Computed values

| crystal | space group | case | method | work function Φ [eV] |
|---|---|---|---|---|
| MgCr3(SO4)6 | R3 | (0001) surface, ending in 3 O over 3 O and 3 S | r²SCAN | 8.96 |